{"compound": "CoPtNi2Si5", "space_group": "P3m1", "method": "r2SCAN", "lattice constant a [Å]": 3.732, "c-axis lattice parameter [Å]": 9.921, "ρ_calc [g/cm^3]": 7.103, "mean distance to the closest neighbouring atom [Å]": 2.297, "shortest interatomic contact [Å]": 2.178}
{"compound": "monoclinic Cr₂ScTe₄", "space_group": "C2/m", "system": "(110) facet, 11.3-Å-thick slab", "method": "HSE12s", "remark": "doubtful: it includes the strain energy of another functional's geometry", "γ_surf [J m-2]": 0.5}
{"compound": "monoclinic HgZn₂MgSe₂Te₂", "space_group": "Pm", "method": "PBEsol", "longitudinal acoustic velocity (polycrystalline average) [km s⁻¹]": 3.558, "S-wave velocity of the polycrystalline material [km s⁻¹]": 1.781, "Debye temperature from elastic wave velocities [K]": 196.5}
{"compound": "orthorhombic NiTiGe", "space_group": "Pnma", "system": "(010) facet, 5.6-Å-thick slab", "method": "r2SCAN", "γ_surf [J m-2]": 2.4}
{"compound": "YAu2Al2", "space_group": "I4/mmm", "method": "r2SCAN", "cell volume per atom [Å³/atom]": 20}
{"compound": "Fe4Co5Al3", "space_group": "Imm2", "method": "HSE06", "remark": "doubtful", "ΔE_mix vs. Fm3̄m Fe₃Al and Fm3̄m Co₃Al [meV per atom]": -155.9}
{"compound": "HfNb7C6Si2", "space_group": "P3m1", "method": "SevenNet-l3i5 (machine-learned potential)", "E_form [eV per atom]": -0.6}
{"compound": "Zn₂Pd₆B", "system": "(111) surface slab, slab thickness of about 9 Å, surface indexed in the ordered cell", "method": "PBEsol", "WF [eV]": 4.9}
{"compound": "2H-TaS₂", "method": "rev-vdW-DF2", "density of states within about 0.4 eV of the Fermi energy [states/eV per atom]": 0.637}
{"compound": "hexagonal Rh₃TbB₂", "space_group": "P6/mmm", "system": "substitutional C on the B site, 1 out of 12", "method": "HSEsol", "density of states within about 0.4 eV of the Fermi energy [states/eV per atom]": 0.291, "spin polarization near EF [%]": -1.42, "total spin magnetic moment of the cell [μ_B]": 36.04, "maximum local spin moment [μ_B]": 6.061}
{"compound": "rhombohedral Sn₂Mg₂Ca₂Ba", "space_group": "R3̄m", "system": "substitutional Ag on the Mg site, 1 out of 8", "method": "HSE06", "density of states within about 0.4 eV of the Fermi energy [states/eV per atom]": 0.175}
{"compound": "tetragonal ZrCs₂Br₅I", "space_group": "I4mm", "system": "substitutional Ba on the Cs site, 1 out of 8", "method": "r2SCAN", "lattice constant a [Å]": 7.800, "c-axis lattice parameter [Å]": 11.35, "relative change in volume per atom [%]": -0.909}